Calculations on AuCsCuTe<sub>2</sub> (Cmme, no. 67) with r2SCAN meta-GGA yield a theoretical density of 6.494 g/cm^3, an average nearest-neighbor distance of 2.806 Å, a lattice parameter a of 6.845 Å, a lattice parameter b of 12.71 Å, a lattice constant c of 7.625 Å and an average distance from the Cu site to its 4 nearest neighbors of 2.584 Å. With BEEF-vdW, we obtain for Fe2CoSn (F-43m) a total magnetic moment per atom of 1.4 μB per atom.